Simulation summary

According to rev-vdW-DF2, PbSnS₄ (space group No. 156) (1/1 superlattice) has a Tr(κ_L)/3 at 300 K of 4.514 W/(m·K), a κ_lat ⊥ c at 300 K of 6.411 W/(m·K), a c-axis κ_lat at 300 K of 0.720 W/(m·K) and a Tr(κ_L)/3 at 300 K with zero isotopic mass variance of 4.556 W/(m·K).

At the SG4 level, Al₃Pt (space group No. 164) shows a ρλ figure of merit for c-axis transport of 9.745 10⁻¹⁶ Ω m².

According to MACE-MPA-0 (machine-learned potential), Cd4SSe2Te (space group R3m) has a volume of 31 Å3/atom.

According to MACE-MPA-0 (machine-learned potential), InCuMgTe₂S (space group No. 8) has a K_0 of 46 GPa.

According to PBEsol+D3(BJ), Mg₂SrAs₂ (space group No. 139) has a G_Hill of 20.08 GPa, a Hill-averaged Young's modulus of 53.19 GPa, an elastic stiffness constant C11 of 114.8 GPa, an elastic stiffness constant C12 of 18.25 GPa, an elastic stiffness constant C13 of 27.06 GPa and an elastic stiffness constant C33 of 83.49 GPa.

At the PET-OMat-S (machine-learned potential) level, Al₃NiIrRu (space group No. 156) shows an elastic stiffness constant C44 of 76.57 GPa, a VRH Poisson's ratio of 0.299, a longitudinal sound speed in the polycrystalline material of 5.846 km s⁻¹, a transverse sound velocity v_t of the polycrystalline aggregate of 3.129 km s⁻¹ and a Θ_D (elastic) of 441.1 K.

According to SCAN, Cu₂BeCl₄ (space group No. 121) (remark: doubtful: it includes the strain energy of another functional's geometry) has a formation energy per atom of -1.0 eV/atom.

According to HSEsol, SnPd₂Y (space group No. 225) (at 7.5 GPa) has a min. optical phonon freq. at Γ (imag. as negative) of 77.83 cm-1.